Simulation summary

## Pt3Si on SiGe(110)
r2SCAN with HSE06 band edges results
electron barrier height: 0.818 eV
hole barrier height: 0.217 eV

## Zr5Si3 on InAlP2(001)
r2SCAN with HSE06 band edges results
remark: this method failed a lab check: a barrier's change between two contacts on one III–V crystal; this method failed a lab check: a barrier's change between two nitrides or other such compounds on Si or Ge
electron barrier height: 1.17 eV
hole barrier height: 1.07 eV

## P63/mmc Hf(10-10) on F-43m BN(110)
r2SCAN+rVV10 with HSE06 band edges results
remark: this method failed a lab check: a barrier's change between two metals on one substrate
electron barrier height: 2.98 eV
hole barrier height: 2.81 eV

## tetragonal CuGaTe2(103) contacted by trigonal Ti2O(01-11)
r2SCAN+rVV10 with HSE06 band edges results
remark: this method failed a lab check: a barrier's change between two metals on one substrate
electron barrier height: 0.512 eV
hole barrier height: 0.688 eV

## cubic NaF(100) contacted by cubic SrTl(100)
r2SCAN+rVV10 with HSE06 band edges results
remark: this method failed a lab check: a barrier's change between two metals on one substrate
electron barrier height: 3.85 eV
hole barrier height: 4.99 eV

## Ir(001) on Ga2O3(100) (β-gallia structure)
r2SCAN+rVV10 with HSE06 band edges results
electron barrier height: 0.803 eV
experimental value: Ir on Ga2O3 (β): Schottky barrier for electrons = 1.29 eV (n-type, e-beam evaporated contact, ideality factor 1.45, I-V)

## Dy on BAs(001)
r2SCAN with HSE06 band edges results
remark: this method failed a lab check: a barrier's change between two contacts on one III–V crystal; this method failed a lab check: a barrier's change between two nitrides or other such compounds on Si or Ge; 4f levels left out
electron barrier height: 0.905 eV
hole barrier height: 0.856 eV

## amorphous MgTiO3 on top of GaN
r2SCAN with hybrid band edges results
remark: a learned potential made the glass; this method failed a lab check: barrier for electrons
ΔE_c (insulator relative to the semiconductor): 0.886 eV

## P63/m Nb3Te4(10-10) on I41/amd TiO2(101)
r2SCAN+rVV10 with HSE06 band edges results
remark: this method failed a lab check: a barrier's change between two metals on one substrate
electron barrier height: 0.178 eV
hole barrier height: 3.41 eV

## monoclinic ZrSe3(001) contacted by CsCl-type HoHg(110)
r2SCAN+rVV10 with HSE06 band edges results
remark: this method failed a lab check: a barrier's change between two metals on one substrate; 4f levels left out
electron barrier height: -0.0299 eV
hole barrier height: 0.977 eV

## hexagonal CdSe(10-10) contacted by bcc Cr(111)
r2SCAN+rVV10 with HSE06 band edges results
remark: this method failed a lab check: a barrier's change between two metals on one substrate
electron barrier height: 0.238 eV
hole barrier height: 1.22 eV

## tetragonal CuAlS2(101) contacted by hexagonal Ti(0001)
r2SCAN+rVV10 with HSE06 band edges results
remark: this method failed a lab check: a barrier's change between two metals on one substrate
electron barrier height: 1.29 eV
hole barrier height: 1.85 eV

## Hf on GaP(110)
r2SCAN with HSE06 band edges results
remark: this method failed a lab check: a barrier's change between two contacts on one III–V crystal; this method failed a lab check: a barrier's change between two nitrides or other such compounds on Si or Ge
electron barrier height: 1.09 eV
hole barrier height: 1.14 eV

## rhombohedral InF3(10-14) contacted by tetragonal CoSn2(101)
r2SCAN+rVV10 with HSE06 band edges results
remark: this method failed a lab check: a barrier's change between two metals on one substrate
electron barrier height: 1.33 eV
hole barrier height: 5.11 eV

## cubic KCl(100) contacted by tetragonal Nb5Si3(100)
r2SCAN+rVV10 with HSE06 band edges results
remark: this method failed a lab check: a barrier's change between two metals on one substrate
electron barrier height: 1.96 eV
hole barrier height: 4.64 eV

## cubic BaSnO3(100) contacted by TiSi2(010) (Fddd)
r2SCAN+rVV10 with HSE06 band edges results
remark: this method failed a lab check: a barrier's change between two metals on one substrate
electron barrier height: -0.443 eV
hole barrier height: 3.03 eV

## TiN on CdTe(001)
r2SCAN with HSE06 band edges results
remark: this method failed a lab check: a barrier's change between two contacts on one III–V crystal; this method failed a lab check: a barrier's change between two nitrides or other such compounds on Si or Ge
electron barrier height: 0.380 eV
hole barrier height: 0.863 eV

## cubic LiCl(100) contacted by cubic LuPd(100)
r2SCAN+rVV10 with HSE06 band edges results
remark: this method failed a lab check: a barrier's change between two metals on one substrate
electron barrier height: 3.26 eV
hole barrier height: 4.64 eV

## cubic SrS(100) contacted by cubic YMg(100)
r2SCAN+rVV10 with HSE06 band edges results
remark: this method failed a lab check: a barrier's change between two metals on one substrate
electron barrier height: 0.225 eV
hole barrier height: 3.19 eV

## hexagonal AlN(0001)A contacted by cubic LaZn(111), coincidence cell 2
r2SCAN+rVV10 with HSE06 band edges results
remark: this method failed a lab check: a barrier's change between two metals on one substrate
electron barrier height: 2.73 eV
hole barrier height: 2.91 eV

## Ir on InGaAs2(001)
r2SCAN with HSE06 band edges results
remark: this method failed a lab check: a barrier's change between two contacts on one III–V crystal; this method failed a lab check: a barrier's change between two nitrides or other such compounds on Si or Ge
electron barrier height: -0.227 eV
hole barrier height: 0.746 eV

## orthorhombic PbCl2(001) contacted by orthorhombic BiTi8O7(010)
r2SCAN+rVV10 with HSE06 band edges results
remark: this method failed a lab check: a barrier's change between two metals on one substrate
electron barrier height: 0.617 eV
hole barrier height: 3.64 eV

## cubic SrO(100) contacted by cubic YB12(110), coincidence cell 2
r2SCAN+rVV10 with HSE06 band edges results
remark: this method failed a lab check: a barrier's change between two metals on one substrate
electron barrier height: 0.963 eV
hole barrier height: 3.81 eV

## TiS2–1L-MoSSe (S side down) interface
r2SCAN+rVV10 with HSE06 band edges results
remark: this method failed a lab check: a barrier's change between two contacts, against spectra
electron barrier height: 1.40 eV
hole barrier height: 0.552 eV